Crystal & Case & Functional & Remark & Isotropic ¹⁷⁷Hf hyperfine coupling a [MHz] & Axial ¹⁷⁷Hf hyperfine coupling b (A∥ = a + 2b) [MHz] \\
\hline
baddeleyite-type hafnia & complex of a F atom occupying an O lattice site and a Lu atom occupying a Hf lattice site, charge +1, spin 1/2, on the O site with 3 Hf at a mean 2.08 Å, about C1 symmetry, nucleus: Hf with 7 O at 2.06 to 2.18 Å, 2.13 Å from the atom with the most spin & HSE06 & the isotropic part lacks core polarization & -20.5 & 0.84 \\